Relaxed structures from a DFT study of octafluorocyclobutane adsorbed on fluorinated anatase TiO2(101), with 5.2 terminal F and 5.2 bridging F per nm²

They can include metastable forms and reference structures, such as a clean host or a free molecule. Learned potentials proposed many of the starting structures, and made any amorphous part.

A slab (C4F32O84Ti48), relaxed in r2SCAN+rVV10 with the first 42 atoms held:
168
Lattice="11.3252 0 0 0 10.2475 0 0 0 36" pbc="T T F"
F 3.767 3.546 5.002
F 7.538 3.544 5.002
F 11.314 3.545 5
F 1.879 8.669 5.002
F 5.65 8.667 5.001
F 9.429 8.669 5.001
F 3.764 1.224 6.089
F 7.542 1.224 6.09
F 11.317 1.224 6.089
F 1.877 6.347 6.089
F 5.652 6.347 6.089
F 9.429 6.348 6.089
Ti 3.766 3.128 6.697
Ti 7.542 3.128 6.697
Ti 11.317 3.127 6.695
Ti 1.878 8.25 6.697
Ti 5.652 8.25 6.696
Ti 9.428 8.251 6.696
O 1.878 3.411 6.979
O 5.653 3.412 6.982
O 9.428 3.411 6.98
O 3.765 8.535 6.982
O 7.541 8.535 6.98
O 11.316 8.536 6.98
O 3.765 4.921 7.495
O 7.541 4.921 7.494
O 11.316 4.92 7.494
O 1.878 10.044 7.495
O 5.653 10.044 7.493
O 9.428 10.045 7.494
Ti 3.766 0.142 7.724
Ti 7.541 0.141 7.724
Ti 11.317 0.142 7.724
Ti 1.879 5.265 7.725
Ti 5.654 5.265 7.725
Ti 9.43 5.266 7.725
O 3.767 1.957 8.402
O 7.542 1.957 8.403
O 11.316 1.958 8.403
O 1.879 7.081 8.402
O 5.655 7.081 8.403
O 9.43 7.081 8.403
O 1.878 4.925 9.567
O 5.653 4.925 9.568
O 9.429 4.925 9.567
O 3.766 10.048 9.568
O 7.54 10.048 9.568
O 11.316 10.049 9.567
Ti 3.767 1.675 10.265
Ti 7.541 1.676 10.264
Ti 11.316 1.676 10.264
Ti 1.879 6.8 10.265
Ti 5.654 6.8 10.265
Ti 9.429 6.8 10.265
O 1.879 2.019 10.469
O 5.654 2.019 10.469
O 9.429 2.018 10.469
O 3.766 7.143 10.467
O 7.542 7.143 10.468
O 11.317 7.144 10.468
O 3.767 3.508 11.025
O 7.541 3.509 11.023
O 11.317 3.509 11.023
O 1.879 8.633 11.026
O 5.654 8.632 11.026
O 9.429 8.633 11.025
Ti 1.879 3.854 11.221
Ti 5.654 3.855 11.222
Ti 9.429 3.854 11.22
Ti 3.767 8.979 11.223
Ti 7.541 8.979 11.222
Ti 11.317 8.979 11.221
O 3.767 0.587 11.908
O 7.541 0.589 11.907
O 11.317 0.589 11.907
O 1.881 5.713 11.906
O 5.653 5.713 11.907
O 9.429 5.712 11.905
O 1.878 3.556 13.094
O 5.655 3.556 13.095
O 9.429 3.554 13.092
O 3.767 8.677 13.098
O 7.541 8.678 13.095
O 11.317 8.679 13.095
Ti 3.767 0.283 13.776
Ti 7.541 0.286 13.775
Ti 11.317 0.287 13.775
Ti 1.88 5.41 13.774
Ti 5.654 5.41 13.775
Ti 9.429 5.412 13.773
O 1.879 0.632 13.978
O 5.654 0.631 13.98
O 9.429 0.635 13.976
O 3.767 5.76 13.977
O 7.541 5.759 13.975
O 11.318 5.759 13.975
O 3.767 2.122 14.526
O 7.54 2.121 14.54
O 11.318 2.121 14.54
O 1.88 7.245 14.541
O 5.654 7.245 14.541
O 9.429 7.245 14.538
Ti 1.882 2.457 14.748
Ti 5.652 2.458 14.75
Ti 9.429 2.46 14.745
Ti 7.541 7.583 14.749
Ti 11.318 7.583 14.748
Ti 3.767 7.583 14.754
O 1.885 4.346 15.429
O 5.65 4.347 15.432
O 9.428 4.347 15.423
O 3.765 9.47 15.436
O 7.543 9.47 15.43
O 11.317 9.471 15.43
O 1.898 2.187 16.606
O 5.636 2.188 16.607
O 9.429 2.195 16.607
O 3.769 7.312 16.617
O 7.54 7.314 16.61
O 11.318 7.315 16.608
Ti 1.877 4.034 17.259
Ti 5.657 4.032 17.263
Ti 9.43 4.038 17.255
Ti 3.767 9.156 17.269
Ti 7.543 9.158 17.261
Ti 11.316 9.158 17.261
O 3.768 4.347 17.543
O 7.545 4.381 17.494
O 11.313 4.378 17.49
O 1.88 9.49 17.518
O 5.653 9.49 17.515
O 9.429 9.486 17.515
O 7.544 0.754 18.023
O 11.314 0.755 18.019
O 1.883 5.877 18.024
O 5.65 5.873 18.046
O 9.431 5.884 18.034
O 3.767 0.756 18.053
Ti 1.877 1.036 18.328
Ti 5.658 1.032 18.333
Ti 9.43 1.039 18.321
Ti 3.766 6.153 18.335
Ti 7.544 6.161 18.326
Ti 11.316 6.16 18.324
F 1.785 2.94 18.894
F 5.748 2.933 18.896
F 9.429 2.945 18.901
F 3.768 8.058 18.915
F 7.537 8.065 18.908
F 11.319 8.061 18.909
F 1.854 0.622 20.026
F 5.672 0.606 20.026
F 9.433 0.622 20.016
F 0.005 5.724 20.015
F 3.74 5.738 20.036
F 7.56 5.738 20.019
F 3.782 2.745 20.645
F 5.672 4.359 21.604
F 2.337 3.871 21.849
C 3.499 3.227 21.869
F 3.676 0.863 22.531
C 4.729 3.995 22.471
F 6.075 2.022 22.815
C 3.668 2.119 22.968
F 4.353 5.039 23.218
C 5.066 2.73 23.34
F 2.778 2.264 23.958
F 5.281 2.95 24.635

A slab (C4F32O84Ti48), relaxed in r2SCAN+rVV10 with the first 42 atoms held:
168
Lattice="11.3252 0 0 0 10.2475 0 0 0 36" pbc="T T F"
F 3.767 3.546 5.002
F 7.538 3.544 5.002
F 11.314 3.545 5
F 1.879 8.669 5.002
F 5.65 8.667 5.001
F 9.429 8.669 5.001
F 3.764 1.224 6.089
F 7.542 1.224 6.09
F 11.317 1.224 6.089
F 1.877 6.347 6.089
F 5.652 6.347 6.089
F 9.429 6.348 6.089
Ti 3.766 3.128 6.697
Ti 7.542 3.128 6.697
Ti 11.317 3.127 6.695
Ti 1.878 8.25 6.697
Ti 5.652 8.25 6.696
Ti 9.428 8.251 6.696
O 1.878 3.411 6.979
O 5.653 3.412 6.982
O 9.428 3.411 6.98
O 3.765 8.535 6.982
O 7.541 8.535 6.98
O 11.316 8.536 6.98
O 3.765 4.921 7.495
O 7.541 4.921 7.494
O 11.316 4.92 7.494
O 1.878 10.044 7.495
O 5.653 10.044 7.493
O 9.428 10.045 7.494
Ti 3.766 0.142 7.724
Ti 7.541 0.141 7.724
Ti 11.317 0.142 7.724
Ti 1.879 5.265 7.725
Ti 5.654 5.265 7.725
Ti 9.43 5.266 7.725
O 3.767 1.957 8.402
O 7.542 1.957 8.403
O 11.316 1.958 8.403
O 1.879 7.081 8.402
O 5.655 7.081 8.403
O 9.43 7.081 8.403
O 1.878 4.925 9.567
O 5.654 4.925 9.568
O 9.429 4.925 9.568
O 3.767 10.049 9.567
O 7.541 10.048 9.568
O 11.316 10.049 9.567
Ti 3.767 1.676 10.264
Ti 7.542 1.675 10.264
Ti 11.316 1.676 10.264
Ti 1.879 6.8 10.265
Ti 5.654 6.8 10.265
Ti 9.429 6.8 10.265
O 1.879 2.018 10.468
O 5.654 2.018 10.469
O 9.429 2.018 10.469
O 3.767 7.143 10.468
O 7.542 7.143 10.468
O 11.317 7.143 10.468
O 3.767 3.509 11.022
O 7.542 3.508 11.025
O 11.316 3.509 11.023
O 1.879 8.633 11.025
O 5.654 8.632 11.026
O 9.429 8.632 11.026
Ti 1.879 3.854 11.22
Ti 5.654 3.854 11.221
Ti 9.429 3.854 11.222
Ti 3.767 8.979 11.221
Ti 7.542 8.978 11.223
Ti 11.317 8.979 11.222
O 3.767 0.589 11.907
O 7.542 0.586 11.908
O 11.317 0.588 11.907
O 1.88 5.712 11.905
O 5.656 5.713 11.907
O 9.428 5.713 11.907
O 1.88 3.554 13.092
O 5.653 3.555 13.094
O 9.431 3.556 13.095
O 3.767 8.678 13.095
O 7.542 8.676 13.098
O 11.317 8.678 13.095
Ti 3.768 0.286 13.775
Ti 7.542 0.283 13.775
Ti 11.317 0.286 13.775
Ti 1.88 5.411 13.773
Ti 5.655 5.41 13.773
Ti 9.429 5.409 13.774
O 1.88 0.634 13.976
O 5.655 0.631 13.978
O 9.43 0.63 13.98
O 3.768 5.758 13.975
O 7.542 5.759 13.977
O 11.316 5.758 13.975
O 3.769 2.121 14.54
O 7.542 2.122 14.526
O 11.316 2.121 14.539
O 1.88 7.244 14.538
O 5.655 7.245 14.541
O 9.429 7.245 14.541
Ti 1.879 2.459 14.744
Ti 5.657 2.457 14.748
Ti 9.427 2.457 14.749
Ti 3.768 7.582 14.748
Ti 11.317 7.582 14.748
Ti 7.542 7.582 14.754
O 1.879 4.347 15.423
O 5.661 4.345 15.429
O 9.425 4.346 15.432
O 3.768 9.47 15.43
O 7.541 9.469 15.437
O 11.319 9.469 15.429
O 1.879 2.194 16.606
O 5.674 2.186 16.606
O 9.412 2.187 16.606
O 3.768 7.314 16.608
O 7.544 7.311 16.617
O 11.316 7.313 16.61
Ti 1.88 4.038 17.255
Ti 5.653 4.033 17.259
Ti 9.433 4.03 17.262
Ti 3.767 9.157 17.261
Ti 7.543 9.154 17.268
Ti 11.319 9.157 17.261
O 7.543 4.345 17.543
O 3.764 4.378 17.489
O 11.32 4.38 17.493
O 1.88 9.485 17.514
O 5.656 9.489 17.519
O 9.429 9.489 17.514
O 3.765 0.755 18.018
O 11.32 0.753 18.019
O 1.882 5.883 18.034
O 5.659 5.876 18.025
O 9.425 5.873 18.044
O 7.543 0.754 18.055
Ti 1.881 1.038 18.32
Ti 5.653 1.034 18.329
Ti 9.434 1.031 18.333
Ti 3.767 6.159 18.324
Ti 7.542 6.152 18.336
Ti 11.319 6.16 18.326
F 1.88 2.945 18.901
F 5.56 2.939 18.894
F 9.526 2.932 18.896
F 3.77 8.06 18.908
F 7.545 8.056 18.916
F 11.313 8.063 18.908
F 1.881 0.622 20.015
F 5.626 0.62 20.026
F 9.455 0.602 20.025
F 0.008 5.736 20.018
F 3.78 5.723 20.014
F 7.519 5.734 20.037
F 7.562 2.719 20.634
F 9.453 4.318 21.608
C 7.28 3.186 21.864
F 6.118 3.828 21.853
F 7.471 0.815 22.5
C 8.509 3.951 22.473
F 9.862 1.981 22.818
C 7.451 2.067 22.951
F 8.133 4.992 23.223
C 8.845 2.681 23.337
F 6.556 2.193 23.939
F 9.047 2.897 24.635

A slab (C4F32O84Ti48), relaxed in r2SCAN+rVV10 with the first 42 atoms held:
168
Lattice="11.3252 0 0 0 10.2475 0 0 0 36" pbc="T T F"
F 3.767 3.546 5.002
F 7.538 3.544 5.002
F 11.314 3.545 5
F 1.879 8.669 5.002
F 5.65 8.667 5.001
F 9.429 8.669 5.001
F 3.764 1.224 6.089
F 7.542 1.224 6.09
F 11.317 1.224 6.089
F 1.877 6.347 6.089
F 5.652 6.347 6.089
F 9.429 6.348 6.089
Ti 3.766 3.128 6.697
Ti 7.542 3.128 6.697
Ti 11.317 3.127 6.695
Ti 1.878 8.25 6.697
Ti 5.652 8.25 6.696
Ti 9.428 8.251 6.696
O 1.878 3.411 6.979
O 5.653 3.412 6.982
O 9.428 3.411 6.98
O 3.765 8.535 6.982
O 7.541 8.535 6.98
O 11.316 8.536 6.98
O 3.765 4.921 7.495
O 7.541 4.921 7.494
O 11.316 4.92 7.494
O 1.878 10.044 7.495
O 5.653 10.044 7.493
O 9.428 10.045 7.494
Ti 3.766 0.142 7.724
Ti 7.541 0.141 7.724
Ti 11.317 0.142 7.724
Ti 1.879 5.265 7.725
Ti 5.654 5.265 7.725
Ti 9.43 5.266 7.725
O 3.767 1.957 8.402
O 7.542 1.957 8.403
O 11.316 1.958 8.403
O 1.879 7.081 8.402
O 5.655 7.081 8.403
O 9.43 7.081 8.403
O 1.878 4.925 9.567
O 5.653 4.925 9.567
O 9.429 4.925 9.568
O 3.766 10.049 9.568
O 7.54 10.048 9.568
O 11.316 10.049 9.568
Ti 3.766 1.675 10.264
Ti 7.541 1.675 10.264
Ti 11.316 1.676 10.264
Ti 1.878 6.8 10.265
Ti 5.654 6.8 10.265
Ti 9.428 6.8 10.265
O 1.878 2.018 10.468
O 5.654 2.018 10.469
O 9.429 2.018 10.469
O 3.766 7.143 10.467
O 7.541 7.143 10.468
O 11.316 7.143 10.468
O 3.765 3.509 11.023
O 7.541 3.508 11.024
O 11.316 3.508 11.024
O 1.878 8.632 11.025
O 5.653 8.632 11.026
O 9.429 8.632 11.026
Ti 1.878 3.854 11.221
Ti 5.654 3.854 11.22
Ti 9.428 3.854 11.222
Ti 3.766 8.979 11.222
Ti 7.541 8.978 11.222
Ti 11.316 8.979 11.223
O 3.765 0.588 11.907
O 7.542 0.587 11.907
O 11.316 0.588 11.908
O 1.878 5.712 11.906
O 5.654 5.713 11.905
O 9.428 5.712 11.907
O 1.878 3.555 13.094
O 5.653 3.556 13.091
O 9.429 3.556 13.095
O 3.765 8.678 13.095
O 7.541 8.678 13.096
O 11.316 8.678 13.096
Ti 3.765 0.285 13.775
Ti 7.542 0.284 13.775
Ti 11.316 0.285 13.775
Ti 1.877 5.411 13.774
Ti 5.653 5.411 13.772
Ti 9.428 5.41 13.775
O 1.877 0.633 13.979
O 5.653 0.631 13.976
O 9.429 0.632 13.979
O 3.765 5.758 13.976
O 7.541 5.759 13.976
O 11.315 5.759 13.976
O 3.765 2.121 14.536
O 7.542 2.122 14.53
O 11.315 2.121 14.539
O 1.877 7.245 14.539
O 5.653 7.245 14.54
O 9.428 7.245 14.541
Ti 1.878 2.459 14.748
Ti 5.654 2.456 14.744
Ti 9.428 2.458 14.749
Ti 3.765 7.582 14.75
Ti 7.54 7.583 14.751
Ti 11.315 7.582 14.751
O 1.875 4.347 15.428
O 5.655 4.345 15.424
O 9.426 4.346 15.431
O 3.765 9.47 15.431
O 7.54 9.47 15.433
O 11.315 9.47 15.432
O 1.878 2.192 16.609
O 5.662 2.186 16.6
O 9.422 2.189 16.609
O 3.764 7.313 16.611
O 7.541 7.314 16.613
O 11.316 7.313 16.612
Ti 1.877 4.035 17.26
Ti 5.652 4.037 17.254
Ti 9.428 4.032 17.261
Ti 3.764 9.155 17.262
Ti 7.541 9.154 17.265
Ti 11.315 9.157 17.264
O 3.763 4.374 17.499
O 7.539 4.358 17.522
O 11.316 4.37 17.508
O 1.877 9.487 17.517
O 5.653 9.489 17.514
O 9.427 9.489 17.517
O 3.764 0.754 18.025
O 7.54 0.755 18.041
O 11.316 0.755 18.03
O 1.877 5.879 18.041
O 5.654 5.877 18.029
O 9.425 5.877 18.034
Ti 1.878 1.036 18.326
Ti 5.651 1.036 18.32
Ti 9.427 1.035 18.332
Ti 3.765 6.156 18.331
Ti 7.54 6.154 18.334
Ti 11.314 6.157 18.33
F 1.881 2.941 18.907
F 5.608 2.939 18.882
F 9.456 2.938 18.906
F 3.768 8.059 18.911
F 7.538 8.058 18.912
F 11.313 8.061 18.911
F 1.883 0.618 20.021
F 5.643 0.62 20.021
F 9.438 0.611 20.026
F 3.778 5.723 20.022
F 7.537 5.73 20.028
F 11.308 5.73 20.023
F 7.422 2.753 20.87
F 4.78 2.994 21.465
C 7.097 2.405 22.128
F 7.471 1.153 22.367
C 5.607 2.764 22.484
F 5.959 5.149 22.507
F 8.508 4.334 22.716
C 7.583 3.485 23.159
C 6.117 4.041 23.243
F 5.073 1.864 23.318
F 7.975 2.931 24.313
F 5.631 4.226 24.468

A slab (C4F32O84Ti48), relaxed in r2SCAN+rVV10 with the first 42 atoms held:
168
Lattice="11.3252 0 0 0 10.2475 0 0 0 36" pbc="T T F"
F 3.767 3.546 5.002
F 7.538 3.544 5.002
F 11.314 3.545 5
F 1.879 8.669 5.002
F 5.65 8.667 5.001
F 9.429 8.669 5.001
F 3.764 1.224 6.089
F 7.542 1.224 6.09
F 11.317 1.224 6.089
F 1.877 6.347 6.089
F 5.652 6.347 6.089
F 9.429 6.348 6.089
Ti 3.766 3.128 6.697
Ti 7.542 3.128 6.697
Ti 11.317 3.127 6.695
Ti 1.878 8.25 6.697
Ti 5.652 8.25 6.696
Ti 9.428 8.251 6.696
O 1.878 3.411 6.979
O 5.653 3.412 6.982
O 9.428 3.411 6.98
O 3.765 8.535 6.982
O 7.541 8.535 6.98
O 11.316 8.536 6.98
O 3.765 4.921 7.495
O 7.541 4.921 7.494
O 11.316 4.92 7.494
O 1.878 10.044 7.495
O 5.653 10.044 7.493
O 9.428 10.045 7.494
Ti 3.766 0.142 7.724
Ti 7.541 0.141 7.724
Ti 11.317 0.142 7.724
Ti 1.879 5.265 7.725
Ti 5.654 5.265 7.725
Ti 9.43 5.266 7.725
O 3.767 1.957 8.402
O 7.542 1.957 8.403
O 11.316 1.958 8.403
O 1.879 7.081 8.402
O 5.655 7.081 8.403
O 9.43 7.081 8.403
O 1.878 4.925 9.567
O 5.653 4.925 9.568
O 9.429 4.925 9.567
O 3.766 10.048 9.568
O 7.54 10.048 9.567
O 11.316 10.049 9.567
Ti 3.767 1.675 10.265
Ti 7.541 1.676 10.264
Ti 11.316 1.676 10.264
Ti 1.879 6.8 10.265
Ti 5.654 6.8 10.265
Ti 9.429 6.8 10.265
O 1.879 2.018 10.468
O 5.654 2.018 10.469
O 9.429 2.018 10.469
O 3.766 7.143 10.467
O 7.541 7.143 10.468
O 11.317 7.143 10.468
O 3.766 3.508 11.025
O 7.541 3.509 11.023
O 11.317 3.509 11.023
O 1.879 8.632 11.025
O 5.654 8.632 11.026
O 9.429 8.633 11.025
Ti 1.879 3.854 11.221
Ti 5.654 3.855 11.222
Ti 9.429 3.854 11.22
Ti 3.767 8.978 11.222
Ti 7.541 8.979 11.222
Ti 11.317 8.979 11.221
O 3.767 0.587 11.907
O 7.541 0.588 11.907
O 11.317 0.589 11.907
O 1.88 5.713 11.906
O 5.653 5.713 11.907
O 9.429 5.712 11.905
O 1.877 3.556 13.093
O 5.655 3.556 13.095
O 9.429 3.554 13.092
O 3.767 8.677 13.097
O 7.541 8.678 13.095
O 11.317 8.678 13.095
Ti 3.767 0.283 13.775
Ti 7.541 0.286 13.775
Ti 11.317 0.286 13.775
Ti 1.879 5.41 13.773
Ti 5.654 5.41 13.774
Ti 9.429 5.411 13.773
O 1.879 0.631 13.977
O 5.654 0.631 13.979
O 9.429 0.634 13.976
O 3.767 5.76 13.977
O 7.54 5.758 13.975
O 11.318 5.758 13.975
O 3.767 2.122 14.525
O 7.54 2.121 14.539
O 11.318 2.121 14.539
O 1.88 7.245 14.541
O 5.654 7.245 14.541
O 9.429 7.244 14.538
Ti 1.881 2.457 14.747
Ti 5.652 2.457 14.749
Ti 9.429 2.46 14.744
Ti 7.541 7.582 14.748
Ti 11.317 7.583 14.748
Ti 3.767 7.583 14.753
O 1.885 4.345 15.428
O 5.649 4.347 15.432
O 9.428 4.347 15.422
O 3.765 9.469 15.436
O 7.543 9.469 15.43
O 11.317 9.47 15.429
O 1.898 2.186 16.605
O 5.636 2.187 16.606
O 9.428 2.194 16.606
O 3.769 7.312 16.617
O 7.54 7.313 16.61
O 11.317 7.315 16.608
Ti 1.876 4.034 17.259
Ti 5.657 4.03 17.262
Ti 9.429 4.038 17.255
Ti 3.767 9.155 17.268
Ti 7.542 9.157 17.261
Ti 11.315 9.157 17.261
O 3.767 4.346 17.543
O 7.544 4.38 17.493
O 11.313 4.379 17.489
O 1.88 9.49 17.518
O 5.653 9.49 17.514
O 9.429 9.486 17.515
O 7.544 0.754 18.021
O 11.314 0.755 18.017
O 1.883 5.876 18.023
O 5.649 5.873 18.044
O 9.431 5.883 18.034
O 3.766 0.755 18.054
Ti 1.876 1.035 18.328
Ti 5.658 1.032 18.333
Ti 9.43 1.038 18.32
Ti 3.766 6.153 18.334
Ti 7.543 6.16 18.326
Ti 11.316 6.159 18.323
F 1.782 2.939 18.893
F 5.75 2.932 18.896
F 9.429 2.945 18.901
F 3.768 8.058 18.914
F 7.536 8.064 18.908
F 11.319 8.06 18.908
F 1.85 0.621 20.025
F 5.675 0.603 20.025
F 9.431 0.622 20.015
F 0.005 5.723 20.014
F 3.74 5.739 20.036
F 7.557 5.736 20.018
F 3.78 2.73 20.632
F 5.657 4.345 21.609
C 3.478 3.22 21.848
F 2.317 3.865 21.806
F 3.642 0.859 22.529
C 4.699 3.99 22.464
F 6.037 2.018 22.848
C 3.627 2.119 22.957
F 4.314 5.042 23.196
C 5.02 2.731 23.349
F 2.721 2.27 23.931
F 5.211 2.963 24.646
